First-principles data

At the r2SCAN level, the (001) surface plane of tetragonal Ir2Rh (I4_1/amd, No. 141) (17.2-Å-thick slab) shows an average nearest-neighbor distance of 2.664 Å, a film thickness t from the outermost nuclear positions of 15.17 Å and a shortest interatomic contact of 2.619 Å.

At the r2SCAN level, a neutral Cu vacancy (next to 7 Ag and 5 Cu) in Ag6Cu5Al (Amm2) (36-atom cell) shows an average outward displacement of the defect's nearest neighbors of -0.005 Å and a largest displacement of a host atom of 0.085 Å.

According to LDA, orthorhombic Hf3Ga3AlTl5 (F222, No. 22) (remark: doubtful: it includes the strain energy of another functional's geometry) has a formation energy referenced to the I4/mmm phases of HfGaAl2 and HfGaTl2 of 7.382 meV atom⁻¹.

At the r2SCAN level, Bi substituting for Mo (site 2 of 2) in HfNb3Mo2N6 (P3m1) (1 in 8) shows a N(E) within ~0.4 eV of EF of 0.349 states/eV per atom.

According to r2SCAN, a neutral Pd-on-Ca antisite defect (Pd_Ca) (10-fold site) in rhombohedral Ca3Pd2 (R-3, No. 148) (Ca-rich limit, 30-atom supercell) has an E_f of 2.41 eV.

At the vdW-DF level, tetragonal LuAg4 (I4/m, No. 87) shows a calculated band-gap energy of 0.00 eV.

At the PET-OMat-S (machine-learned potential) level, tetragonal HfTa4C5 (I4/m, No. 87) shows a lowest zone-center optical phonon frequency (negative if imaginary) of 103.3 1/cm.

According to r2SCAN, Ca2Pt7ZnP3 (I-4m2) has a N(E) within ~0.4 eV of EF of 0.306 states/eV per atom.